Computed values

orthorhombic BeZnMg₆S₈ (Amm2) by r²SCAN50 (remark: doubtful: it includes the strain energy of another functional's geometry) -> BeMg₃S₄–ZnMg₃S₄ mixing energy (I4̄2m endmembers as reference) 5.586 meV atom⁻¹